{"formula": "AlGeP", "sg": "P3m1", "case": "vacant phosphorus site, crystallographic site 1c: x/a = 2/3, y/b = 1/3, z/c = 0.41", "xc": "r²SCAN with HSE06 band edges", "E_ZPL (hole capture, initial charge -1) [eV]": 0.70, "reorganization energy for hole capture by the q = -1 defect [eV]": 0.39, "⟨ħω⟩ (h⁺ capture, initial q = -1) [meV]": 22, "Huang–Rhys factor (lower bound) for hole capture in the -1 charge state": 18.1, "classical nonradiative hole-trapping barrier (defect charge -1 before capture) [eV]": 0.06}
{"formula": "Cu2CdSnSe2S2", "sg": "Fmm2", "case": "Sn vacancy", "xc": "r²SCAN with HSE06 band edges", "ZPL position for electron capture by a center of charge +2 [eV]": 0.57, "Franck-Condon shift d_FC for capture of an electron by a center of charge +2 [eV]": 0.28, "mean phonon energy ħω for electron capture at q = +2 [meV]": 21, "lower-bound Huang-Rhys factor for capture of an electron by the defect with charge +2": 13.6, "classical NMP barrier (e⁻ capture, initial charge state +2) [eV]": 0.08, "PL peak position for radiative electron capture by the +2 charge state [eV]": 0.29}